Calculated properties

Crystal	System	Theory	Remark	Result
Si(110):F (1 F per top Si)	etch step (*Si)(*SiF)2SiF + MeOH(g) → (*Si)(*SiF)2Si(OCH3) + HF(g) (MeOH replacing F), 1.25 nm² supercell	HSE06-D3(BJ)//r2SCAN+rVV10 with a ωB97M-V cluster correction	r2SCAN+rVV10 missed its lab check on barriers	activation barrier relative to the adsorbed reactants 1.23 eV; relative TS energy (separated reactants = 0) 0.73 eV; reverse barrier from the adsorbed products 0.51 eV; largest forward energy span between any two states of the reaction profile, including desorption 1.23 eV
amorphous Ta2O5 with 4.7 OH/nm²	reaction Hf(OtBu)4 → Hf(OtBu)3* + OtBu* (Hf(OtBu)4 = tetrakis(tert-butoxo)hafnium), 1.27 nm² surface unit cell	rev-vdW-DF2//r2SCAN+rVV10	r2SCAN+rVV10 missed its lab check on barriers; crowded by its periodic images; one patch of a glass that a learned potential made; the slab has a lower form	activation energy from the adsorbed state 0.72 eV; ETS − E(separated reactants) -1.30 eV
α-quartz SiO2(0001) with 9.7 F per nm²	etch step (*O)2SiF2 + CH3F(g) → (*O)SiF3 + *OCH3 (CH3F breaking the Si-O back bond), 1.44 nm² cell	RPBE//r2SCAN+rVV10	r2SCAN+rVV10 missed its lab check on barriers	activation barrier relative to the adsorbed reactants 3.20 eV; relative TS energy (separated reactants = 0) 3.34 eV; reverse activation energy 2.13 eV; overall barrier height (largest energy of any state relative to any preceding state) 3.34 eV
hydroxylated monoclinic HfO2(001) with 7.6 bridging OH/nm²	reaction O-HfCl3* + H2O → O-HfCl2(OH)* + HCl (co-reactant's ligand exchange; following O-H* + HfCl4 → O-HfCl3* + HCl; the grafted Hf is bonded to two O and one OH of the surface; one surface proton has also moved), surface cell area 1.06 nm²	RPBE//r2SCAN+rVV10	r2SCAN+rVV10 missed its lab check on barriers; a higher saddle may lie on the way; a lower path may exist; no saddle was found; the barrier may be largely the molecule's release from another site	activation barrier relative to the adsorbed state 0.86 eV